Computed values

* amorphous 55.5B$_{2}$O$_{3}$–31.9MgO–12.6Al$_{2}$O$_{3}$ (mol%): r²SCAN (remark: a learned potential made the glass) static dielectric constant 5.22
* amorphous 69.3HfO$_{2}$–30.7Al$_{2}$O$_{3}$ (mol%): r²SCAN (remark: a learned potential made the glass) static dielectric constant 15.0
* amorphous 29.9In$_{2}$O$_{3}$-45.5ZnO-24.7SnO$_{2}$ (mol%): r²SCAN (remark: a learned potential made the glass) static dielectric constant 14.7
* amorphous 71ZnO–29Ga$_{2}$O$_{3}$ (mol%): r²SCAN (remark: a learned potential made the glass) static dielectric constant 12.0
* amorphous 30.5Al$_{2}$O$_{3}$–58.2HfO$_{2}$–7.8Sc$_{2}$O$_{3}$–3.5Ta$_{2}$O$_{5}$ (mol%): r²SCAN (remark: a learned potential made the glass) static dielectric constant 15.7
* amorphous Si$_{54}$N$_{40}$C$_{6}$ (ρ = 2.548 g/cm³): r²SCAN (remark: a learned potential made the glass) static dielectric constant 11.1
* amorphous 29.9In$_{2}$O$_{3}$-41.6ZnO-28.6SnO$_{2}$ (mol%): r²SCAN (remark: a learned potential made the glass) static dielectric constant 15.6
* amorphous 39.9Ta$_{2}$O$_{5}$–60.1ZrO$_{2}$ (mol%): r²SCAN (remark: a learned potential made the glass) static dielectric constant 22.5
* amorphous Si$_{0.7}$Mg$_{0.3}$O$_{0.959}$N$_{0.494}$: r²SCAN (remark: a learned potential made the glass) static dielectric constant 6.81
* amorphous Ge$_{37}$Se$_{63}$: r²SCAN (remark: a learned potential made the glass) static dielectric constant 11.0
* amorphous 63Al$_{2}$O$_{3}$–29Y$_{2}$O$_{3}$–8P$_{2}$O$_{5}$ (mol%): r²SCAN (remark: a learned potential made the glass) static dielectric constant 10.0
* amorphous Si74Mg21Ge5 oxide: r²SCAN (remark: a learned potential made the glass) static dielectric constant 5.09